Crystal & System & Method & Remark & Result \\
\hline
H/Si(111) at a coverage of one H on every top-layer Si atom & etch step (*Si)3Si• + CH3Cl(g) → (*Si)3SiCl + CH3(g) (the dangling bond taking Cl from CH3Cl), 1.15 nm² cell & r2SCAN+rVV10 & - & Si-Cl distance at the transition state (a bond that the reaction forms) 2.45 Å; chlorine–carbon separation in the transition state for the bond that breaks 2.02 angstrom; lower bound on the imaginary frequency of the transition state 316 cm^-1 \\
hydroxylated (101) face of α-cristobalite (SiO$_2$) bearing 4.9 Q³ silanols per nm² & etch step (*O)3SiF + HCl(g) + NH3(g) → (*O)2SiClF + *OH + NH3(g) (HCl breaking the Si-O back bond, with NH3 as the proton's relay), 1.63 nm² cell & r2SCAN+rVV10 & the saddle covers only a later part of the step & Si-Cl distance at the transition state (a bond that the reaction forms) 2.12 Å; N-H distance at the transition state (a bond that the reaction forms) 1.02 Å; O-H distance at the transition state (a bond that the reaction forms) 1.05 Å; chlorine–hydrogen separation in the transition state for the bond that breaks 3.75 angstrom; nitrogen–hydrogen separation in the transition state for the bond that breaks 1.59 angstrom; silicon–oxygen separation in the transition state for the bond that breaks 2.29 angstrom \\